Simulation summary

At the r2SCAN+D3(BJ) level, CBrN (P4/nmm) (at a pressure of 1.5 GPa) shows a lowest optical phonon frequency at Γ (imaginary shown as negative) of 82.32 cm⁻¹.
According to HISS+SOC, Ta₆IrRh (Pm-3) has a computed electronic band gap of 0.00 eV.
At the PET-OMat-S (machine-learned potential) level, Na₂MoF₆ (P-31m) shows an atomic volume of 14.2 Å³/atom.
According to MACE-MPA-0 (machine-learned potential), Mo4PtNi (P2/m) has a formation energy per atom of 0.00 eV per atom.